Calculated properties

Q: What does hybrid DFT (HSE06) give for a neutral Cr antisite on the P site in Cr1 F1 O4 P1 (C2/c) (cell size N$_{atoms}$ = 28)?
A: The calculated largest eigenvalue gap in the neighborhood of the Fermi level is 0.875 eV, the calculated energy separation between the highest filled and lowest empty states is 0.000 eV, the total magnetic moment per cell is 9 μB and the highest spin moment of any atom is 2.346 μB.

Q: What does hybrid DFT (HSE06) give for a neutral Mo antisite on the Ta site (next to 8 W) in Mo2 Ta3 W3 (P$\bar{1}$) (32-atom simulation cell, with respect to the elemental phases) (remark: doubtful: it includes the strain energy of another functional's geometry)?
A: The E$_{f}$ is 0.23 eV.

Task: estimate the DFT (r2SCAN) result for the Ag1 Ru2 Y4 (0001) surface (R$\bar{3}$m) (t$_{film}$ = 7.7 Å).
Answer: WF 2.62 eV

Task: estimate the DFT (r2SCAN) result for Mo1 Nb3 Ta2 W6 (Immm).
Answer: aggregate shear-wave velocity V$_{S}$ 2.481 km s⁻¹ and Debye temperature (elastic) 325.1 K

Task: estimate the DFT (PBEsol) result for Au3 Pd1 (P6$_{3}$/mmc).
Answer: average volume per atom 16.4 Å³/atom

Q: What does DFT (PBEsol) give for Ta on the Ti site in beta-Al$_{2}$TiO$_{5}$ (1 out of 6) (remark: doubtful)?
A: The total magnetic moment per cell is 0.104 μB and the highest spin moment of any atom is 0.140 μB.

Q: What does optB88-vdW give for the Al2 Co3 W1 (101) surface (P4/mmm) (t$_{film}$ = 5.3 Å) (remark: doubtful: it includes the strain energy of another functional's geometry)?
A: The specific surface energy is 3.01 J/m^2.

Q: What does DFT (LDA) give for a neutral Np vacancy in Np1 Sb1 Te1 (P4/nmm) (cell size N$_{atoms}$ = 24)?
A: The density of electronic states g(E) within roughly 0.4 eV on either side of the Fermi level is 2.190 states/eV per atom, the spin polarization around the Fermi energy is 86.67 % and the highest spin moment of any atom is 3.479 μB.

Task: estimate the vdW-DF3-opt1 result for AgF (P63/mmc).
Answer: density of electronic states g(E) within roughly 0.2 eV on either side of the Fermi level 0.414 states/eV per atom and average Fermi velocity 1.296 10⁵ m/s

Task: estimate the HSE06+D3(BJ) result for Nb on the Ta site (next to 3 S and 3 Se) in ordered TaMoS$_{2.5}$Se$_{1.5}$ (P3m1) (1 out of 6).
Answer: density of electronic states g(E) within roughly 0.4 eV on either side of the Fermi level 0.307 states/eV per atom

Task: estimate the hybrid DFT (HSE06) result for the Hf1 In3 Pd4 (100) surface (I4/mmm) (t$_{film}$ = 6.9 Å) (remark: doubtful: it includes the strain energy of another functional's geometry).
Answer: specific surface energy 1.13 J/m^2

Task: estimate the hybrid DFT (HSE06) result for a neutral O vacancy (next to 2 Hf and 1 Nb) in HfNbO4 (P-421m) (24-atom cell, from the pure elements) (remark: doubtful: it includes the strain energy of another functional's geometry).
Answer: E$_{f}$ 5.76 eV

Q: What does PET-MAD-S 1.6 (machine-learned potential) give for the Ba1 Ga2 Mg5 (010) surface (Immm) (t$_{film}$ = 12.2 Å)?
A: The specific surface energy is 0.69 J/m^2.

Task: estimate the DFT (PBEsol) result for a neutral Zn vacancy in Al2 Ca1 Zn4 (I4/mmm) (28-atom simulation cell, with respect to the elemental phases).
Answer: E$_{f}$ 0.25 eV

Task: estimate the vdW-DF2 result for As on the S site (site 3 of 3) in Al1 La3 Ni1 S7 (P6$_{3}$) (1 out of 28) (remark: not the ground state; doubtful: the moment doesn't fit the electron count, so bands are partly filled on this k-mesh).
Answer: total magnetic moment per cell 8.042 μB and highest spin moment of any atom 1.195 μB

Task: estimate the r2SCAN+D3(BJ) result for a (10$\bar{1}$1) slab of geikielite (MgTiO$_{3}$) (t$_{film}$ = 8.3 Å).
Answer: valence band maximum below the vacuum level 6.43 eV

Task: estimate the DFT (PBEsol) result for Te on the Se site in chalcopyrite AgGaSe$_{2}$ (I$\bar{4}$2d) (1 out of 16).
Answer: energy of substitution 0.47 eV

Task: estimate the DFT (PBEsol) result for the (110) surface of Sc4ZrZn (P4/mmm) (9.1 Å film).
Answer: density of electronic states g(E) within roughly 0.2 eV on either side of the Fermi level 1.546 states/eV per atom

Q: What does hybrid DFT (HSE06) give for the B1 Nb1 W1 (100) surface (Cmcm) (t$_{film}$ = 6.5 Å)?
A: The WF is 4.17 eV.

Q: What does vdW-DF3-opt2 give for the Al4 Ni1 Pt2 (10$\bar{1}$0) surface (R$\bar{3}$m) (t$_{film}$ = 6.0 Å)?
A: The density of electronic states g(E) within roughly 0.2 eV on either side of the Fermi level is 0.427 states/eV per atom.

Task: estimate the DFT (r2SCAN) result for Ta2Mn2NbNi (C2/m).
Answer: average volume per atom 14.2 Å³/atom

Q: What does DFT (LDA) give for Au1 Mg2 Sn1 (P4/mmm) (remark: doubtful: it includes the strain energy of another functional's geometry)?
A: The formation energy per atom is -0.40 eV per atom.

Q: What does hybrid DFT (HSE06) give for CsKScInO4 (P-1)?
A: The calculated band gap is 4.13 eV.

Task: estimate the PET-MAD-S 1.6 (machine-learned potential) result for S2 Sn1 Te2 Ti1 (Imm2).
Answer: average volume per atom 26.7 Å³/atom